Calculated properties

Compound, System, Theory, Remark, Result
"hydroxylated α-Al2O3(1-102), with 4.1 terminal OH and 4.1 bridging OH per nm²", "O atom (bonded to C, and to Al of the surface) of intact adsorbed acetylacetone (enol), coverage 0.82 per nm²", PBEsol ΔSCF on r²SCAN+rVV10 geometries, "at best metastable, as a reacted form is lower", BE(O 1s) relative to E_vac of the surface prior to adsorption (single-line experimental calibration) 537.25 eV; ΔEB(O 1s) relative to the substrate line 1.39 eV
"hydroxylated monoclinic HfO2(-111), with 2.3 terminal OH and 2.3 bridging OH per nm²", "surface O atom (bonded to Hf, and to Hf of the adsorbate; accepting an H bond from O; level with the adsorbate-free surface's top heavy atom) beside the adsorbed product of the step O-Hf(C5H5)(NMe2)2* + O → O-Hf(C5H5)(NMe2)(NMeCH2)* + OH (earlier: HfCp(NMe2)3 binds at O-H and loses NMe2 as HNMe2), coverage 0.76 per nm²", r²SCAN ΔSCF on r²SCAN+rVV10 geometries, "its lab check passed, but had no case like this; the product may have lower forms", BE(O 1s) relative to E_vac of the surface prior to adsorption (single-line experimental calibration) 534.64 eV; ΔEB(O 1s) relative to the substrate line -0.57 eV; initial-state O 1s chemical shift referenced to the substrate signal -0.54 eV; final-state relaxation term in BE(O 1s) − BE(substrate O 1s) -0.03 eV
α-cristobalite SiO2(101) with 4.9 single silanols per nm², "surface O atom (bonded to Si, and to Ga of the adsorbate; 0.3 Å below the adsorbate-free surface's top heavy atom) beside the adsorbed product of the step O-GaCl2* + H → O-GaCl* + HCl (earlier: GaCl3 monomer binds at O-H and loses Cl as HCl), coverage 0.61 per nm²", r²SCAN ΔSCF on r²SCAN+rVV10 geometries, "its lab check passed, but had no case like this; the product may have lower forms", BE(O 1s) relative to E_vac of the surface prior to adsorption (single-line experimental calibration) 536.76 eV; ΔEB(O 1s) relative to the substrate line -1.22 eV; initial-state O 1s chemical shift referenced to the substrate signal -0.63 eV; final-state relaxation term in BE(O 1s) − BE(substrate O 1s) -0.59 eV
adsorbate-free wurtzite-type ZnO(10-10), "O atom (in C2H3O2; bonded to C, and to Zn of the surface; one of 2 alike) of reacted acetic acid (split into C2H3O2 (on Zn) and H (on O)), adsorbate coverage of 0.75 per nm²", PBEsol ΔSCF on r²SCAN+rVV10 geometries, other products may be lower, BE(O 1s) relative to E_vac of the surface prior to adsorption (single-line experimental calibration) 537.05 eV; ΔEB(O 1s) relative to the substrate line 1.43 eV